DFT results

tetragonal RbMgAuTe₂ (No. 119)
functional: DD-RSH-CAM
calculated min. direct gap: 2.000 eV

orthorhombic MgHgZn₂Te₄ (No. 38), -2% equibiaxial strain in (010)
functional: MN12-SX
calculated min. direct gap: 1.378 eV

trigonal BaAgAlF₆ (No. 149), under an applied pressure of 1.5 GPa
functional: GW (G0W0 from HSE06)
calculated min. direct gap: 7.260 eV

rhombohedral Li₃SbS₃ (No. 148), +2% equibiaxial strain in (0001)
functional: WC
calculated min. direct gap: 2.127 eV